Calculated properties

Q: What does r²SCAN+rVV10 give for C$_{16}$H$_{28}$Mg$_{3}$N$_{2}$O$_{24}$ in P$\bar{1}$?
A: The B$_{0}$ is 35 GPa.